{"compound": "Cd₂HgSnS₄", "space_group": "Pmm2", "method": "PBEsol+D3(BJ)+U", "hole mass (harmonic mean over directions) [m_e]": 1.248}
{"compound": "YSeH", "space_group": "P6₃/mmc", "method": "RPA@r²SCAN", "formation energy [eV per atom]": -1.6}
{"compound": "ScPdP", "space_group": "F-43m", "method": "mBJ", "hole mass (harmonic mean over directions) [m_e]": 0.233}
{"compound": "Na₂MnSnBr₆", "space_group": "R3", "method": "hybrid DFT (HSE06)", "volume [Å³ per atom]": 30}
{"compound": "CoV₂S₆", "space_group": "C2/m", "system": "using the MnV₂S₆ cell parameters", "method": "HISS", "largest spin moment on one atom [μB]": 1.074}
{"compound": "IrZnIn2", "space_group": "P63/mmc", "method": "DFT-PBEsol", "lowest optical phonon at the zone centre (negative if imaginary) [cm⁻¹]": 57.28}
{"compound": "SrPbLaTaO6", "space_group": "Cm", "method": "hybrid DFT (HSE06)", "remark": "without LO-TO splitting", "highest zone-center phonon [cm⁻¹]": 782}
{"compound": "ZrIr2In", "space_group": "Fm-3m", "method": "HSEsol", "density of states within about 0.2 eV of the Fermi level [states/eV per atom]": 0.694}
{"compound": "ordered Mg₀.₂Cd₀.₄Hg₀.₄Se", "space_group": "I4̄m2", "method": "HISS", "lowest optical phonon at the zone centre (negative if imaginary) [cm⁻¹]": 25.01}
{"compound": "Zr₆AuGa", "space_group": "Pm3̄", "method": "WC", "remark": "doubtful: it includes the strain energy of another functional's geometry", "formation energy [eV per atom]": -0.4}
{"compound": "SrLa₂InN", "space_group": "P4/mmm", "method": "DFT (r2SCAN)", "lattice constant a [Å]": 5.137, "lattice constant c [Å]": 5.253, "density [g/cm³]": 5.920, "mean distance to the nearest neighbour [Å]": 2.793}
{"compound": "Al₃Zn₂Sn", "space_group": "P4/mmm", "method": "PET-MAD-S 1.6 (machine-learned potential)", "formation energy [eV per atom]": 0.2}
{"compound": "SrSn₂Bi", "space_group": "P4/mmm", "method": "vdW-DF3-opt1", "volume [Å³ per atom]": 29}
{"compound": "Ti₃CuZn₂", "space_group": "P4mm", "method": "DFT-PBEsol", "density of states within about 0.2 eV of the Fermi level [states/eV per atom]": 0.800, "spin polarisation near the Fermi level [%]": -2.47, "shear modulus (Hill average) [GPa]": 47.03, "Young's modulus (Hill average) [GPa]": 125.1, "elastic constant C11 [GPa]": 155.6, "elastic constant C12 [GPa]": 88.83}
{"compound": "Hf₈Rh₂AgAu", "space_group": "I4/mmm", "method": "TM", "formation energy [eV per atom]": -0.4}
{"compound": "Ag₅AuIn₂", "space_group": "I4/mmm", "method": "DFT (r2SCAN)", "volume [Å³ per atom]": 18}
{"compound": "Ta₃TiW₄", "space_group": "P4/mmm", "method": "WC", "density of states within about 0.2 eV of the Fermi level [states/eV per atom]": 0.975}
{"compound": "AgMgSn", "space_group": "I4mm", "method": "hybrid DFT (HSE06)", "remark": "doubtful: it relaxed to a cell whose proportions differ from the given one's by over 8%", "volume [Å³ per atom]": 22}
{"compound": "SrZn2O3", "space_group": "Immm", "method": "r²SCAN+D3(BJ)", "mean electronic relative permittivity": 4.145, "long-wavelength refractive index (mean over directions)": 2.036}
{"compound": "CaCl2-type GeO₂", "space_group": "Pnnm", "system": "4.5 GPa", "method": "DFT-PBEsol", "computed band gap [eV]": 1.8, "expt.": "GeO2 (rutile, P42/mnm) at ambient pressure: band gap 4.68 eV"}
{"compound": "Ba₃PtAu₂Sb₃", "space_group": "R32", "system": "using the Ba₃PtAu₂As₃ cell parameters", "method": "r²SCAN+rVV10", "density of states within about 0.2 eV of the Fermi level [states/eV per atom]": 0.181}
{"compound": "ordered PbS₀.₂Te₀.₈", "space_group": "R3m", "method": "PET-OMat-S (machine-learned potential)", "remark": "doubtful: it relaxed to a cell whose proportions differ from the given one's by over 8%; without LO-TO splitting", "highest zone-center phonon [cm⁻¹]": 184}
{"compound": "SrHgSn", "space_group": "P6₃mc", "system": "+1% uniaxial deformation along [0001]", "method": "DFT (r2SCAN)", "volume [Å³ per atom]": 29}
{"compound": "Au₈Mn₃Cu", "space_group": "C2/m", "method": "hybrid DFT (HSE06)", "density of states within about 0.4 eV of the Fermi level [states/eV per atom]": 0.299, "spin polarisation near the Fermi level [%]": -16.03, "largest spin moment on one atom [μB]": 4.493}